| Compound | Case | Method | Remark | Result |
|---|---|---|---|---|
| clean Ru(0001) | surface Ru atom (bonded to H and 9 Ru, and to C and Hf of the adsorbate; 0.1 Å above the adsorbate-free surface's top heavy atom) beside reacted Hf(MeCp)2Me(OMe) (split into C13H17HfO (on Ru) and CH3 (on Ru)), at a coverage of 0.63/nm² | r2SCAN+rVV10 | other products may be lower | Ru–H bond length 2.01 Å; smallest bonded Ru–Ru distance 2.62 Å; largest bonded Ru–Ru distance 2.79 Å; length of the Ru-C bond to the adsorbed species 2.42 Å; length of the Ru-Hf bond to the adsorbed species 3.24 Å |
| bare RuAl(110) | surface Ru atom (bonded to H, 6 Al and 4 Ru, and to C of the adsorbate; 0.1 Å above the adsorbate-free surface's top heavy atom; one of 2 alike) beside reacted GaMe3 (split into CH3Ga (on Ru), CH3 (on Ru) and CH3 (on Al and Ru)), coverage 1.00 per nm² | r2SCAN+rVV10 | other products may be lower | Ru–H bond length 2.05 Å; smallest bonded Ru–Al distance 2.54 Å; largest bonded Ru–Al distance 2.65 Å; smallest bonded Ru–Ru distance 2.91 Å; largest bonded Ru–Ru distance 3.03 Å; length of the Ru-C bond to the adsorbed species 2.29 Å |